{"formula": "Rb3K11Se3P4O16", "sg": "#1", "case": "temperature: 300, doping: 20", "xc": "r²SCAN's bands with HSE06's correction to the gap (without spin-orbit coupling)", "calculated band gap of the bands used, negative for an overlap [eV]": 1.95}